Simulation summary

Y2O3(0001) [R-3c, rhombohedral], slab thickness = 7.6 Å / PBEsol (remark: doubtful: it includes the strain energy of another functional's geometry) / surface energy: 1.44 J/m2; vs experimental value: Y2O3 (cubic, Ia-3): mean surface energy = 1.66 J/m² (surface enthalpy)
cotunnite-type CaH2 [Pnma], (010) surface, 3.5 Å film / SCAN (remark: doubtful: it includes the strain energy of another functional's geometry) / surface energy: 0.62 J/m2
FeCoB2 [P21/m], (010) surface, 9.0 Å film / PET-OMat-S (machine-learned potential) / surface energy: 3.03 J/m2
AuRuGe2(100) [Pmn21, orthorhombic], slab thickness = 7.3 Å / LDA (remark: doubtful: it includes the strain energy of another functional's geometry) / surface energy: 1.49 J/m2